When scheelite GeO$_{4}$Zr(001) surface (d$_{slab}$ = 5.3 Å) is calculated with DFT-PBEsol, the electron affinity is 3.82 eV.